{"formula": "clean Si(001)-2×1", "case": "reaction PH3(g) → PH2* + H* (dissociative adsorption; PH2 goes to the Si atom and H to the C atom) at the two atoms of one dimer (bare Si and bare C), 2.36 nm² cell", "xc": "r²SCAN+rVV10", "length of the new P-Si bond in the product [Å]": 2.27, "length of the new H-C bond in the product [Å]": 1.10}
{"formula": "clean Ge(001)-2×1", "case": "reaction PH3(g) → PH2* + H* (dissociative adsorption; PH2 goes to the Si atom and H to the Ge atom) at the two atoms of one dimer (bare Ge and bare Si), 2.56 nm² cell", "xc": "r²SCAN+rVV10", "length of the new P-Si bond in the product [Å]": 2.27, "length of the new H-Ge bond in the product [Å]": 1.54}
{"formula": "(110) face of silicon in which every outermost atom carries one hydrogen atom", "case": "reaction PH2(tBu) → PH(tBu)* + H* (opening one of the surface's Si-Si bonds; PH2(tBu) = (tert-butyl)phosphine), 1.25 nm² cell", "xc": "r²SCAN+rVV10", "length of the new P-Si bond in the product [Å]": 2.27, "length of the new H-Si bond in the product [Å]": 1.49}
{"formula": "H-covered Si0.75Ge0.25(001)-2×1, strained to the lattice of Si (−1.0%)", "case": "reaction PH3(g) + H* → PH2* + H2(g) (exchange with a surface group; the two bonds swap partners) at a surface Si atom, 2.36 nm² cell", "xc": "r²SCAN+rVV10", "remark": "one random arrangement of the alloy", "length of the new P-Si bond in the product [Å]": 2.27}